Simulation summary

Task: estimate the DFT-r2SCAN result for Pt2MgLu [Fm-3m].
Answer: volume 17.9 Å³ per atom

Task: estimate the r2SCAN+U result for Fe2Ba3O5 [Immm].
Answer: density 5.95 g/cm³ and energy above competing phases 27 meV/atom

Task: estimate the a learned potential result for Na3LiS2O8 [P-4] (pair: Li Na).
Answer: cost of the cheapest exchange of two atoms by a learned potential -0.63 eV and height of the lowest other order in a small cell by a learned potential -17 meV per atom

Q: What does DFT-r2SCAN give for Cu4Gd4Rb2S9 [C2/m]?
A: The largest atomic moment is 6.95 μB, the magnetisation is 0.00 T and the lead of parallel spins over the best other order is -3 meV per magnetic atom.

Task: estimate the r2SCAN+rVV10 result for Cu2ThN2 [I41/amd] (no spin).
Answer: bulk modulus 161 GPa

Task: estimate the DFT-r2SCAN result for Al2CuPN4 [I-42m].
Answer: volume 9.9 Å³ per atom

Task: estimate the HSEsol result for In2IBr [Amm2].
Answer: volume 33.5 Å³ per atom

Q: What does HSEsol give for AlNaK2As2 [Ibam]?
A: The calculated band gap is 1.87 eV.

Q: What does DFT-r2SCAN give for SnNa3RbO3 [C2]?
A: The magnetic moment is 0.00 μB per atom.

Q: What does DFT-r2SCAN give for VW2ReB4 [Pmm2]?
A: The magnetic moment is 0.00 μB per atom.

Q: What does r2SCAN+rVV10 give for Bi3Sr [Pm-3m]?
A: The volume is 31.6 Å³ per atom.

Task: estimate the DFT (HSE06) result for CoF3 [C2/c].
Answer: band gap of the HSE06 run from which G0W0 starts 4.09 eV

Q: What does DFT-r2SCAN give for Lu4C3 [Pm-3m]?
A: The bulk modulus is 125 GPa.

Task: estimate the r2SCAN+U result for NiRbF4 [Pmma].
Answer: formation energy -2.34 eV per atom

Task: estimate the DFT-r2SCAN result for CdAg2GeSeS3 [Pmn2_1].
Answer: volume 23.8 Å³ per atom

Q: What does DFT-r2SCAN give for Hg8MnO [C2/m]?
A: The formation energy is -0.36 eV per atom.

Q: What does r2SCAN+rVV10 give for CoBO2F [C2]?
A: The magnetic moment is 0.00 μB per atom.

Q: What does r2SCAN+U give for KU4O9(OH)3 [R3]?
A: The calculated least direct gap is 2.36 eV.

Task: estimate the r2SCAN+rVV10 result for Tl2AgGaF6 [R-3].
Answer: formation energy -2.25 eV per atom

Task: estimate the DFT-PBE result for ZnCo4Fe6Zr [P-4m2].
Answer: magnetic moment 1.55 μB per atom

Q: What does vdW-DF3-opt2 give for InOCl [Pmmn]?
A: The exfoliation energy is 12.9 meV/Å².

Q: What does r2SCAN+U give for VCrLa2O6 [P2_1/c]?
A: The density is 6.61 g/cm³ and the energy above competing phases is 0 meV/atom.

Q: What does DFT-HSE06 give for SrSO4 [I41/amd]?
A: The magnetic moment is 0.00 μB per atom.

Q: What does r2SCAN+U give for Cu2CrO5 [I41/a]?
A: The largest altermagnetic splitting is 0.43 eV, the mean altermagnetic splitting is 0.081 eV and the lead of the best altermagnetic order over the best other is 4.1 meV per magnetic atom.

Task: estimate the r2SCAN+U result for CoCuF6 [P2/c].
Answer: largest atomic moment 3.09 μB, magnetisation 0.00 T and lead of parallel spins over the best other order -144 meV per magnetic atom

Task: estimate the DFT-HSE06 result for NaTl2YF6 [Fm-3m].
Answer: calculated band gap 5.77 eV

Q: What does r2SCAN+U give for CoAg2Cl6 [P-1]?
A: The volume is 24.2 Å³ per atom.

Task: estimate the r2SCAN+U result for K2FeO3 [Pbcn].
Answer: density 3.28 g/cm³ and energy above competing phases 13 meV/atom

Q: What does a test of r2SCAN+rVV10's magnetic order (no splitting calculated) give for LiFeScS3 [C2/m]?
A: The mean altermagnetic splitting in HSE06 is 0.000 eV.

Task: estimate the PBEsol+U+V (U and V by linear response) result for MnNiRb2Cl6 [P4/mmm] (element: Ni).
Answer: largest moment of an atom by PBEsol+U+V 4.43 μB

Q: What does DFT-r2SCAN give for TcZnCu2O6 [P-1]?
A: The formation energy is -1.18 eV per atom.

Task: estimate the r2SCAN+U+V result for TiNaF4 [P2_1/c] (element: Ti).
Answer: mean U by linear response in r2SCAN 4.72 eV and mean V to the ligands by linear response in r2SCAN 1.51 eV